Simulation summary

[DFT (PBEsol)] Ga2FeLaO6 (I-42m, tetragonal): cell volume per atom = 10.8 A^3/atom